Calculated properties

r2SCAN on HSE06 geometries predicts that a Pt-for-Sn substitution in rutile stannic oxide (charge +1, spin 1/2, about D2h symmetry, nucleus: Sn with 6 O at 2.06 to 2.07 Å, 4.77 Å from the atom with the most spin, mean of 4 alike) (remark: the isotropic part lacks core polarization) has a ¹¹⁹Sn isotropic hyperfine parameter of 4.13 MHz and an anisotropic ¹¹⁹Sn hyperfine coupling constant b (A∥ = a + 2b) of -0.34 MHz.